Ti2WRu4Co (C2/m) was studied in r2SCAN, where its mean distance from the Ti site to its 12 nearest neighbours equals 2.724 Å. monoclinic Co2Ti (No. 12) was studied in PBEsol, where its mean distance from the Ti site to its 12 nearest neighbours equals 2.564 Å.